transition-state theory on rev-vdW-DF2//r2SCAN+rVV10 gives the reaction Mo(NMe2)4 → C8H23MoN4* + H* (by C-H scission; Mo(NMe2)4 = tetrakis(dimethylamido)molybdenum) on bare Mo(110) (1.12 nm² cell, gas at 10 Pa) (remark: this method missed its lab check on sticking probabilities; other bonds change too; the adsorbed molecule has a nearly broken bond; with estimated vibrations) an Arrhenius activation energy referenced to the adsorbed state at 250 °C of 0.30 eV and a lg(k/s⁻¹) for the reaction starting from the adsorbed state, 250 °C of 10.1.

LAK on r2SCAN geometries predicts that an O atom (of a hydroxyl; neighbours Zn at 1.98 Å (which has 4 O), Zn at 2.00 Å (4 O), Zn at 2.09 Å (4 O); H at 1.022 Å; 1.02 Å from the defect) at interstitial H (charge +1; as a hydroxyl; nearest metals Zn at 2.3 Å, Zn at 2.3 Å, Zn at 2.7 Å, Zn at 2.7 Å and Ga at 2.8 Å) in a-In–Ga–Zn–O with cation ratio In:Ga:Zn = 2:1:3 (remark: such values missed their lab check; a learned potential made the glass) has a ¹⁷O quadrupolar coupling constant C_Q of -3.10 MHz and a quadrupolar asymmetry of 0.72.

LDA gives wurtzite AlN alloyed with La at 16.7% of the cation sites ((0001) film at 0% biaxial strain, one quasi-random Al40La8N48 cell, uniform polarization reversal through the layered hexagonal structure) (remark: not checked against measurements) a polarization reversal barrier of 424.4 meV per formula unit, an energy difference between the reversed and initial states at fixed dopant positions of 10.9 meV per formula unit and a spontaneous polarization Ps (half the switched charge along c) of 123.1 μC/cm2.

r2SCAN+rVV10 gives an O vacancy at the 180° domain boundary on the (010) plane in polar Pca2₁ HfO₂ (with the tetragonal pattern kept and the polar layers in register, at -1% biaxial strain across the polar axis, charge +2, defect at (0.25, 0.75, 0.25) of the non-polar parent's cell, 3-fold O site, one defect per 53 Å² of wall) (remark: not checked against measurements; the wall slides freely from some places; the wall is held partway through a step, so it depends on the defects' spacing; uncorrected for its images' field, which can attract the wall) a defect–domain-wall binding energy (positive = attractive) of 0.663 eV.